Relaxed structures from a DFT study of these cases, among others:
- the reaction NiI* + F* + HI(g) → NiI2* + HF(g) at a top Ni atom (originally bonded to 5 F) on NiF2(110)
- the reaction NiI2* → Ni vacancy + NiI2(g) at a top Ni atom (originally bonded to 5 F) on NiF2(110)
- the reaction Ni* + 2 F* → Ni vacancy + NiF2(g) at a top Ni atom (originally bonded to 5 F) on NiF2(110)
- the reaction Ni* + 2 F* + 2 HI(g) → Ni vacancy + NiI2(g) + 2 HF(g) at a top Ni atom (originally bonded to 5 F) on NiF2(110)
- the vacancy left by removing a top Ni atom (originally bonded to 5 F) and 2 F on NiF2(110)
- the etch reaction NiF2(s) + 2 HI(g) → NiI2(g) + 2 HF(g) of bulk NiF2 (P42/mnm)
- the reaction NiI* + F* + SiI4(g) → NiI2* + SiFI3(g) at a top Ni atom (originally bonded to 5 F) on NiF2(110)
- the reaction Ni* + 2 F* + 2 SiI4(g) → Ni vacancy + NiI2(g) + 2 SiFI3(g) at a top Ni atom (originally bonded to 5 F) on NiF2(110)

They can include metastable forms and reference structures, such as a clean host or a free molecule. Learned potentials proposed many of the starting structures, and made any amorphous part.

A slab (F70I2Ni36), relaxed in r2SCAN+rVV10 with the first 30 atoms held:
108
Lattice="11.2599 0 0 -3.6543 10.6504 0 0 0 30" pbc="T T F"
F 0.008 0.012 6.001
F 8.783 1.787 6
F 6.296 3.562 6.001
F 3.811 5.337 6.001
F 1.325 7.111 6
F -1.161 8.887 6.001
F 2.423 0.765 7.205
Ni 10.013 0.883 7.187
F 6.344 1 7.158
F -0.063 2.54 7.206
Ni 7.528 2.658 7.186
F 3.859 2.776 7.16
F 8.711 4.315 7.204
Ni 5.042 4.434 7.188
F 1.372 4.551 7.16
F 6.225 6.09 7.204
Ni 2.556 6.208 7.188
F -1.113 6.326 7.159
F 3.739 7.865 7.205
Ni 0.071 7.983 7.187
F 7.661 8.101 7.16
F 1.253 9.64 7.204
Ni -2.415 9.759 7.188
F 5.175 9.876 7.16
Ni 4.384 0.884 7.308
Ni 1.899 2.659 7.31
Ni -0.588 4.435 7.309
Ni 8.187 6.209 7.308
Ni 5.702 7.985 7.309
Ni 3.214 9.76 7.309
F 8.765 1.759 8.544
F 6.275 3.537 8.546
F 3.798 5.321 8.549
F -1.177 8.864 8.544
F 1.308 7.095 8.565
F 7.598 10.63 8.56
F 4.364 0.879 9.249
F -0.59 4.447 9.239
F 5.729 7.985 9.25
F 3.216 9.763 9.245
F 1.876 2.665 9.257
F 8.223 6.22 9.264
Ni 5.624 0 10.52
Ni 11.249 0.003 10.528
F 6.757 1.591 10.495
Ni 3.112 1.784 10.535
Ni 8.76 1.785 10.508
F 4.267 3.373 10.515
Ni 6.273 3.545 10.518
F 8.26 3.715 10.529
F 1.818 5.155 10.541
Ni 3.806 5.324 10.518
F 5.808 5.5 10.535
Ni 1.324 7.076 10.546
F 3.319 7.28 10.54
Ni -1.159 8.862 10.49
Ni 4.469 8.873 10.512
F 5.605 10.476 10.529
F 1.99 0.155 10.558
F -0.502 1.923 10.551
Ni 0.621 3.57 10.589
Ni -1.801 5.298 10.618
F -0.663 6.941 10.563
Ni 6.978 7.086 10.552
F 8.103 8.717 10.571
F 0.842 9.036 10.553
F 4.375 0.876 11.806
F -0.574 4.427 11.812
F 5.717 8.031 11.806
F 3.231 9.773 11.814
F 1.868 2.602 11.853
F 8.223 6.282 11.87
F 8.69 1.707 12.48
F 6.203 3.479 12.486
F 3.802 5.331 12.496
F -1.109 8.882 12.492
F 11.235 0.007 12.595
F 1.362 7.094 12.594
Ni 4.401 0.927 13.731
F 6.168 6.095 13.702
Ni 5.695 7.969 13.73
Ni -2.366 9.741 13.715
Ni 3.254 9.786 13.742
Ni 9.922 1.009 13.812
Ni 1.849 2.664 13.804
F 8.569 4.298 13.757
Ni 5.044 4.421 13.844
Ni 0.146 8.028 13.799
F 1.266 9.654 13.831
F 2.444 0.676 13.897
F 6.349 1.001 13.897
Ni 7.501 2.715 13.871
F 3.847 2.778 13.879
Ni 2.597 6.101 13.896
Ni 8.154 6.129 13.855
F 3.723 7.875 13.877
F 7.654 8.221 13.883
F 5.224 9.893 13.94
F 1.519 4.512 13.964
F -1.152 6.549 14.066
F 0.155 2.021 14.391
F 8.7 1.722 15.066
F 6.21 3.511 15.082
F 3.921 5.39 15.092
F -1.22 8.92 15.108
Ni -1.231 7.104 15.95
I 1.337 7.173 16.142
I 7.85 6.171 16.627

A slab (F70I2Ni36), relaxed in r2SCAN+rVV10 with the first 30 atoms held:
108
Lattice="11.2599 0 0 -3.6543 10.6504 0 0 0 30" pbc="T T F"
F 0.008 0.012 6.001
F 8.783 1.787 6
F 6.296 3.562 6.001
F 3.811 5.337 6.001
F 1.325 7.111 6
F -1.161 8.887 6.001
F 2.423 0.765 7.205
Ni 10.013 0.883 7.187
F 6.344 1 7.158
F -0.063 2.54 7.206
Ni 7.528 2.658 7.186
F 3.859 2.776 7.16
F 8.711 4.315 7.204
Ni 5.042 4.434 7.188
F 1.372 4.551 7.16
F 6.225 6.09 7.204
Ni 2.556 6.208 7.188
F -1.113 6.326 7.159
F 3.739 7.865 7.205
Ni 0.071 7.983 7.187
F 7.661 8.101 7.16
F 1.253 9.64 7.204
Ni -2.415 9.759 7.188
F 5.175 9.876 7.16
Ni 4.384 0.884 7.308
Ni 1.899 2.659 7.31
Ni -0.588 4.435 7.309
Ni 8.187 6.209 7.308
Ni 5.702 7.985 7.309
Ni 3.214 9.76 7.309
F 6.267 3.502 8.539
F 3.757 5.266 8.525
F 1.278 7.039 8.522
F -1.205 8.843 8.54
F 8.758 1.745 8.564
F 7.58 10.624 8.566
F 4.412 0.985 9.244
F 5.771 8.073 9.236
F 3.29 9.847 9.234
F 1.932 2.766 9.284
F -0.523 4.514 9.285
F 8.277 6.252 9.258
F 0.851 9.09 10.345
F 1.999 0.251 10.445
F 5.826 5.52 10.351
F 3.338 7.303 10.366
Ni 0.016 0.047 10.55
Ni 5.653 0.027 10.489
Ni 8.817 1.8 10.546
F -0.448 1.997 10.512
Ni 6.351 3.585 10.492
F 8.354 3.737 10.476
Ni 3.848 5.362 10.461
Ni 6.977 7.118 10.51
Ni 1.332 7.154 10.457
Ni -1.153 8.947 10.499
Ni 4.486 8.896 10.512
F 6.805 1.624 10.615
Ni 3.149 1.838 10.57
F 4.333 3.413 10.608
Ni 0.676 3.618 10.635
F -0.662 6.999 10.595
F 8.11 8.745 10.633
F 5.627 10.494 10.621
F 1.854 5.219 10.672
Ni -1.775 5.352 10.655
F 4.34 0.746 11.769
F 8.021 6.124 11.813
F 5.625 7.893 11.796
F 3.16 9.669 11.794
F 1.953 2.75 11.96
F -0.471 4.515 11.955
F 6.445 3.702 12.448
F 3.975 5.517 12.434
F 1.468 7.368 12.419
F 0.071 0.167 12.545
F 8.883 1.812 12.53
F -1.022 9.187 12.456
F -1.268 6.646 13.265
F 4.194 2.659 13.463
Ni 2.52 6.196 13.587
Ni 4.46 0.749 13.695
F 6.399 0.95 13.701
F 8.725 4.307 13.692
Ni 5.106 4.397 13.732
Ni 0.02 8.035 13.721
Ni 5.702 7.97 13.732
F 7.632 8.161 13.68
Ni 3.257 9.714 13.73
F 5.189 9.849 13.695
Ni 7.577 2.669 13.823
Ni 8.12 6.224 13.831
Ni 10.013 0.873 13.938
Ni 2.324 2.813 13.913
Ni -2.407 9.808 13.851
F 2.521 0.814 13.993
F 6.093 6.098 14.067
F 3.698 7.776 14.057
F 1.34 9.535 14.089
Ni -0.739 5.044 14.252
F 3.116 4.621 14.573
F 0.888 6.359 14.628
F 6.222 3.473 14.98
F -1.14 8.888 14.982
F 8.593 1.567 15.063
F 7.487 10.43 15.078
I 0.172 2.879 15.195
I 9.046 5.973 16.289

A slab (F70I2Ni36), relaxed in r2SCAN+rVV10 with the first 30 atoms held:
108
Lattice="11.2599 0 0 -3.6543 10.6504 0 0 0 30" pbc="T T F"
F 0.008 0.012 6.001
F 8.783 1.787 6
F 6.296 3.562 6.001
F 3.811 5.337 6.001
F 1.325 7.111 6
F -1.161 8.887 6.001
F 2.423 0.765 7.205
Ni 10.013 0.883 7.187
F 6.344 1 7.158
F -0.063 2.54 7.206
Ni 7.528 2.658 7.186
F 3.859 2.776 7.16
F 8.711 4.315 7.204
Ni 5.042 4.434 7.188
F 1.372 4.551 7.16
F 6.225 6.09 7.204
Ni 2.556 6.208 7.188
F -1.113 6.326 7.159
F 3.739 7.865 7.205
Ni 0.071 7.983 7.187
F 7.661 8.101 7.16
F 1.253 9.64 7.204
Ni -2.415 9.759 7.188
F 5.175 9.876 7.16
Ni 4.384 0.884 7.308
Ni 1.899 2.659 7.31
Ni -0.588 4.435 7.309
Ni 8.187 6.209 7.308
Ni 5.702 7.985 7.309
Ni 3.214 9.76 7.309
F 0 0.001 8.543
F 8.773 1.774 8.547
F 6.288 3.554 8.54
F -1.159 8.876 8.542
F 3.805 5.336 8.551
F 1.32 7.103 8.58
F -0.612 4.413 9.244
F 5.667 7.933 9.248
F 3.177 9.708 9.247
F 4.347 0.837 9.251
F 1.866 2.639 9.26
F 8.186 6.171 9.257
F 6.749 1.56 10.447
F 4.264 3.35 10.449
F 8.071 8.688 10.443
Ni 8.751 1.747 10.516
Ni 3.117 1.761 10.538
Ni 6.265 3.511 10.501
F 1.801 5.14 10.511
Ni 3.786 5.291 10.512
F -0.675 6.922 10.536
Ni 6.943 7.072 10.537
Ni 4.445 8.849 10.524
Ni -1.195 8.853 10.495
F 5.576 10.446 10.452
Ni 1.952 10.62 10.526
Ni 7.576 10.621 10.509
F 1.975 0.159 10.568
F -0.513 1.908 10.583
Ni 0.614 3.543 10.578
F 8.254 3.686 10.576
Ni 9.439 5.293 10.616
F 5.781 5.464 10.595
Ni 1.302 7.058 10.567
F 3.298 7.245 10.624
F 0.823 9.007 10.628
F 4.4 0.88 11.831
F -0.54 4.459 11.81
F 8.201 6.314 11.829
F 5.703 8.027 11.822
F 3.221 9.77 11.824
F 1.96 2.709 11.852
F 8.636 1.565 12.501
F 6.102 3.317 12.463
F 3.715 5.194 12.514
F -1.253 8.847 12.464
F 7.499 10.502 12.489
F 1.339 6.986 12.685
F 8.509 4.217 13.378
F -0.094 2.489 13.565
F 6.184 6.038 13.68
F -1.079 6.271 13.745
Ni -0.087 7.922 13.734
Ni 3.199 9.715 13.748
F 2.387 0.697 13.755
Ni 4.345 0.82 13.764
Ni 10.026 0.882 13.803
Ni 1.831 2.605 13.788
Ni 7.461 2.602 13.775
Ni 5.062 4.363 13.835
Ni 8.197 6.147 13.83
F 3.692 7.813 13.834
Ni 5.702 7.934 13.756
Ni 2.661 6.097 13.889
F 1.221 9.521 13.867
Ni -2.477 9.727 13.863
F 6.315 0.917 14.032
F 3.823 2.711 13.98
F 7.62 8.1 13.975
F 5.144 9.853 14.025
Ni -1.223 4.054 14.584
F 0.023 0.099 15.041
F 9.061 2.222 14.965
F 6.267 3.453 15.016
F -1.144 8.857 15.007
F 4.026 5.475 15.061
I 1.205 4.524 15.5
I 8.641 5.456 16.349

A slab (F70I2Ni36), relaxed in r2SCAN+rVV10 with the first 30 atoms held:
108
Lattice="11.2599 0 0 -3.6543 10.6504 0 0 0 30" pbc="T T F"
F 0.008 0.012 6.001
F 8.783 1.787 6
F 6.296 3.562 6.001
F 3.811 5.337 6.001
F 1.325 7.111 6
F -1.161 8.887 6.001
F 2.423 0.765 7.205
Ni 10.013 0.883 7.187
F 6.344 1 7.158
F -0.063 2.54 7.206
Ni 7.528 2.658 7.186
F 3.859 2.776 7.16
F 8.711 4.315 7.204
Ni 5.042 4.434 7.188
F 1.372 4.551 7.16
F 6.225 6.09 7.204
Ni 2.556 6.208 7.188
F -1.113 6.326 7.159
F 3.739 7.865 7.205
Ni 0.071 7.983 7.187
F 7.661 8.101 7.16
F 1.253 9.64 7.204
Ni -2.415 9.759 7.188
F 5.175 9.876 7.16
Ni 4.384 0.884 7.308
Ni 1.899 2.659 7.31
Ni -0.588 4.435 7.309
Ni 8.187 6.209 7.308
Ni 5.702 7.985 7.309
Ni 3.214 9.76 7.309
F 6.267 3.502 8.538
F 3.759 5.269 8.524
F 1.279 7.043 8.523
F -1.204 8.844 8.542
F 8.758 1.744 8.563
F 7.58 10.624 8.564
F 4.409 0.98 9.245
F 5.768 8.071 9.237
F 3.286 9.844 9.235
F 1.93 2.764 9.284
F -0.525 4.513 9.284
F 8.276 6.25 9.257
F 1.998 0.248 10.449
F 5.825 5.518 10.357
F 3.336 7.302 10.373
F 0.849 9.088 10.352
Ni 0.014 0.046 10.55
Ni 5.651 0.025 10.489
Ni 8.816 1.799 10.547
F -0.449 1.995 10.514
Ni 6.349 3.583 10.493
F 8.351 3.735 10.477
Ni 3.847 5.358 10.461
Ni 6.975 7.117 10.511
Ni 1.33 7.152 10.458
Ni -1.155 8.945 10.499
Ni 4.484 8.894 10.512
F 6.803 1.621 10.613
Ni 3.146 1.836 10.57
F 4.332 3.41 10.607
Ni 0.674 3.617 10.634
F -0.663 6.998 10.595
F 8.109 8.743 10.633
F 5.625 10.493 10.62
F 1.852 5.217 10.666
Ni -1.776 5.35 10.655
F 4.34 0.745 11.77
F 8.022 6.124 11.815
F 5.624 7.894 11.797
F 3.159 9.669 11.796
F 1.952 2.751 11.961
F -0.472 4.513 11.953
F 3.97 5.512 12.436
F 1.464 7.361 12.422
F 0.069 0.163 12.546
F 8.881 1.808 12.531
F 6.443 3.698 12.45
F -1.026 9.184 12.459
F -1.268 6.642 13.271
F 4.192 2.654 13.469
Ni 2.517 6.193 13.59
Ni 4.457 0.744 13.696
F 6.396 0.948 13.707
F 8.724 4.305 13.697
Ni 5.103 4.395 13.733
Ni 0.019 8.032 13.722
Ni 5.7 7.968 13.732
F 7.631 8.159 13.683
Ni 3.256 9.712 13.73
F 5.187 9.847 13.699
Ni 7.575 2.667 13.823
Ni 8.117 6.221 13.831
Ni 10.012 0.87 13.938
Ni 2.321 2.811 13.913
Ni -2.409 9.805 13.851
F 2.518 0.81 13.992
F 6.09 6.096 14.065
F 3.696 7.773 14.058
F 1.338 9.531 14.09
Ni -0.74 5.044 14.264
F 3.112 4.618 14.576
F 0.886 6.358 14.634
F 6.223 3.473 14.981
F -1.143 8.887 14.983
F 8.592 1.567 15.062
F 7.486 10.429 15.079
I 0.172 2.878 15.199
I 9.044 5.973 16.293
